| Compound | System | Method | Remark | Segregation energy relative to dopants at the film center (negative when segregation is favored) [eV per N] |
|---|---|---|---|---|
| unsupported 6-cation-layer (111) slab cleaved from ferroelectric o-HfO2 (Pca21) | polar axis c, with 1 × (OH⁻ added on the positive face and H⁺ added on the negative face), doped with 2 N for O and 1 O vacancy per 45 Å² cell, dopants in the outermost cation layer at the polarization's positive face | r²SCAN+rVV10 | this method missed its lab check; includes a lasting rearrangement of the host; the doped film is only metastable with the dopants in the middle | -1.194 |